formula & symmetry & system & theory & remark & ρ(300 K) [uOhm cm] \\
\hline
Zr6RhNi & Pm-3 & on the lattice of Nb6RhNi & r²SCAN & doubtful & 76 \\
Sc$_{2}$InS & R-3m & - & GGA-PBEsol & - & 24 \\
Pt$_{2}$CuZn & Cmmm & - & GGA-PBEsol & - & 4 \\
Sc$_{3}$CuZn$_{3}$Si$_{2}$ & P-62m & - & GGA-PBEsol & - & 25 \\
Li$_{2}$AgSn & Fm-3m & constrained to the Rh$_{2}$AgSn lattice & r²SCAN & doubtful: two programs disagree under PBEsol & 14 \\
CaAuZn$_{2}$ & R3m & - & r²SCAN & - & 27 \\
Ta$_{2}$PtAl$_{3}$ & R-3m & - & r²SCAN & - & 19 \\
Ta$_{2}$TiN$_{3}$ & Cm & - & r²SCAN & - & 39 \\
Y$_{2}$SiSe & R-3m & constrained to the Sc$_{2}$SiSe lattice & GGA-PBEsol & - & 28 \\
CaAgZnAl2 & Imm2 & on the lattice of SrAgZnAl2 & GGA-PBEsol & - & 17 \\
Ti$_{2}$NbC$_{2}$Si & P6$_{3}$mc & - & r²SCAN & - & 18 \\
BaCaCuGa & R3m & - & GGA-PBEsol & - & 57 \\